Within r2SCAN+D3(BJ), SbS [Cm] (remark: doubtful) is found to have a density of states within about 0.4 eV of the Fermi level of 0.117 states/eV per atom. Within OFR2, Rh3RuCa2Si4 [No. 115] is found to have a density of states within about 0.4 eV of the Fermi level of 0.386 states/eV per atom. Within HISS, Al4NiRu3 [No. 139] is found to have a density of states within about 0.4 eV of the Fermi level of 0.267 states/eV per atom. Within MS-PBEl, TaCa6O8 [No. 139] is found to have a density of states within about 0.4 eV of the Fermi level of 0.331 states/eV per atom. In substituting for Sb in BaSbAs2 [C2/m] (1 in 8) was studied in r2SCAN, where its density of states within about 0.4 eV of the Fermi level equals 0.172 states/eV per atom. P on the S site (PS) (site 1 of 3) in Pt3TeS3Se2 [No. 156] (site fraction 1/12) was studied in r2SCAN+D3(BJ), where its density of states within about 0.4 eV of the Fermi level equals 0.168 states/eV per atom. Within HSE06, Ga2Pt2CaBa [No. 164] is found to have a density of states within about 0.4 eV of the Fermi level of 0.492 states/eV per atom. Within r2SCAN, Ga substituting for Sn in Zr5AgSn3 [P63/mcm] (8.33% Ga) is found to have a density of states within about 0.4 eV of the Fermi level of 0.659 states/eV per atom. Mo8W2Nb [No. 12] was studied in r2SCAN, where its density of states within about 0.4 eV of the Fermi level equals 0.512 states/eV per atom. Al on the Mg site (AlMg) (next to 3 Ca, 1 Mg and 12 Zn) in Zn8Mg3Ca [No. 8] (site fraction 1/9) was studied in r2SCAN, where its density of states within about 0.4 eV of the Fermi level equals 0.286 states/eV per atom. A neutral W vacancy in WMo2CrN4 [P-6m2] (32-atom cell) was studied in BEEF-vdW, where its density of states within about 0.4 eV of the Fermi level equals 0.529 states/eV per atom. Ga on the Pd site (GaPd) in PdTa [No. 129] (site fraction 1/16) was studied in SCAN+rVV10, where its density of states within about 0.4 eV of the Fermi level equals 0.624 states/eV per atom. Within HSE06, Rh3BSn [No. 140] is found to have a density of states within about 0.4 eV of the Fermi level of 0.301 states/eV per atom. Fe substituting for V in VRh3 [Pm-3m] (1 in 8) was studied in PBEsol, where its density of states within about 0.4 eV of the Fermi level equals 0.777 states/eV per atom, its spin polarisation near the Fermi level equals 5.28 %, its net spin moment of the cell equals 4.142 μB and its largest spin moment on one atom equals 3.114 μB. Within PBEsol, Al on the Zn site (AlZn) in Ga3Zn2Ca [No. 191] (site fraction 1/12) is found to have a density of states within about 0.4 eV of the Fermi level of 0.349 states/eV per atom. Within PBEsol, a neutral Zn vacancy defect (VZn) (next to 4 Rh, 3 Si and 4 Zn) in Zn3Rh2MgSi2 [No. 156] (32 atoms per supercell) is found to have a density of states within about 0.4 eV of the Fermi level of 0.323 states/eV per atom. Bi on the Ti site (BiTi) in L12 Rh3Ti (Bi doping level: 25%) was studied in r2SCAN, where its density of states within about 0.4 eV of the Fermi level equals 0.732 states/eV per atom. A neutral Ge vacancy defect (VGe) (10-fold site) in Ni6LaGe4 [No. 187] (33 atoms per supercell) was studied in HISS, where its density of states within about 0.4 eV of the Fermi level equals 0.407 states/eV per atom. Ga substituting for Si (site 2 of 3) in VSiC2 [P3m1] (1 in 12) was studied in r2SCAN, where its density of states within about 0.4 eV of the Fermi level equals 0.362 states/eV per atom. Within r2SCAN+D3(BJ), Ti on the Ta site (TiTa) (next to 8 Ta) in PtTa8 [No. 69] (site fraction 1/32) is found to have a density of states within about 0.4 eV of the Fermi level of 0.874 states/eV per atom. ZrPdNiSn [F-43m] was studied in SOGGA, where its density of states within about 0.4 eV of the Fermi level equals 0.522 states/eV per atom. Within HSE06, a neutral Pt vacancy defect (VPt) (site 1 of 4) in BiPt9Hf2 [No. 123] (24 atoms per supercell) is found to have a density of states within about 0.4 eV of the Fermi level of 0.289 states/eV per atom. Ni5MnPd2Pt4Fe4 [No. 10] was studied in r2SCAN, where its density of states within about 0.4 eV of the Fermi level equals 0.624 states/eV per atom, its spin polarisation near the Fermi level equals -57.34 %, its largest spin moment on one atom equals 3.991 μB and its energy of mixing from Fe2Pt2PdNi3 and Fe2Pt2PdMn3 in the C2/m structure equals -7.192 meV/atom. Neutral interstitial H (H_i) in In4AuTi5 [No. 123] (40 atoms per supercell) was studied in r2SCAN, where its density of states within about 0.4 eV of the Fermi level equals 0.793 states/eV per atom. Al2CuPt [No. 225] was studied in PBEsol, where its density of states within about 0.4 eV of the Fermi level equals 0.214 states/eV per atom. A neutral Mo vacancy (site 1 of 2) in TiMo2Se6 [P3m1] (36-atom cell) was studied in GFN1-xTB (tight binding) (remark: doubtful: it relaxed to a cell whose proportions differ from the given one's by over 8%), where its density of states within about 0.4 eV of the Fermi level equals 0.709 states/eV per atom. Within r2SCAN, MoAl4 [Cm] is found to have a density of states within about 0.4 eV of the Fermi level of 0.330 states/eV per atom. Within r2SCAN, a neutral Zn vacancy (next to 1 Ca, 6 Co and 7 Zn) in CaCo5Zn7 [C2] (26-atom cell) is found to have a density of states within about 0.4 eV of the Fermi level of 0.436 states/eV per atom, a spin polarisation near the Fermi level of -16.12 %, a net spin moment of the cell of 14.4 μB and a largest spin moment on one atom of 1.819 μB. Within HISS, a neutral Sc vacancy defect (VSc) (site 3 of 3) in GaRh6Sc5 [No. 71] (24 atoms per supercell) is found to have a density of states within about 0.4 eV of the Fermi level of 0.249 states/eV per atom. Within LDA, a neutral S vacancy (next to 1 Sn and 2 Zr) in SnZr2MoS8 [C2/m] (24-atom cell) is found to have a density of states within about 0.4 eV of the Fermi level of 0.381 states/eV per atom. A neutral C vacancy in Co2HfCSi [Cmcm] (30-atom cell) was studied in SOGGA, where its density of states within about 0.4 eV of the Fermi level equals 0.695 states/eV per atom. RuV3Zr2 [No. 194] was studied in r2SCAN+SOC, where its density of states within about 0.4 eV of the Fermi level equals 0.958 states/eV per atom.